amorphous InGaZnO4, H atom (of a hydroxyl; nearest O at 0.973 and 2.13 Å; its O has In at 2.24 Å (which has 5 O), In at 2.28 Å (6 O), In at 2.40 Å (5 O)) at interstitial H (charge -1; as a hydroxyl; nearest metals Zn at 2.4 Å, Zn at 2.6 Å, In at 2.8 Å, In at 2.8 Å and In at 2.9 Å) | HSE06 on r²SCAN geometries (remark: such values missed their lab check, which had only other elements; a learned potential made the glass; it may ionize in a larger cell; metals trap two of the electrons, and in HSE06 such forms are almost never as stable as charge +1) | quadrupolar coupling C_Q(²H): 0.277 MHz | electric field gradient asymmetry parameter: 0.04